Computed values

crystal; symmetry; system; theory; remark; result
(001)-oriented monoclinic CaNi2In2 surface; C2/m, No. 12; 9.7 Å film; rev-vdW-DF2; doubtful: it includes the strain energy of another functional's geometry; surface energy 1.1 J/m²
tetragonal BeZnGe2As4; I-4, No. 82; -; DFT-PBEsol; doubtful; static dielectric constant 16